Computed values

- initially unpassivated ruthenium (101̄0) surface with sulfur adsorbed to an areal density of 4.4 atoms/nm², lateral cell area of 0.92 nm²: r2SCAN+rVV10 (remark: from a provisional projection; r2SCAN+rVV10's magnetism here may be an artefact) mean ICOHP of the intact Ru–Ru back bonds before modification, for surface Ru bonded to 1 S of the added atoms -1.60 eV, back-bond strength as mean ICOHP after modification, intact Ru–Ru bonds of surface Ru bonded to 1 added S -1.50 eV